## a-InGaZnO4 cooled at a rate of 3 × 10¹² K/s, In atom (bonded to 7 O; to 6 O without the defect; 3.65 Å from the defect) at an O vacancy (charge 0; the missing O was bonded to 2 Ga and 1 Zn; nearest metals Ga at 1.4 Å, Zn at 1.4 Å, Ga at 2.1 Å, Zn at 3.5 Å and Zn at 3.6 Å)
LAK on r2SCAN geometries results
remark: such values missed their lab check, which had only other elements; a learned potential made the glass
nuclear quadrupole interaction constant C_Q(¹¹⁵In): -71 MHz